Calculated properties

Compound & Space group & Case & Method & Mean atomic volume [Å^3/atom] \\
\hline
WMo3Se8 & Pmm2 & +0.75% biaxial strain in the (010) plane & r²SCAN+rVV10 & 21.0 \\
ordered WSe$_{1.25}$Te$_{0.75}$ & P3m1 & -2.4% biaxial strain parallel to (0001) & PET-OMAD-S+D3(BJ) (machine-learned potential) & 19.6 \\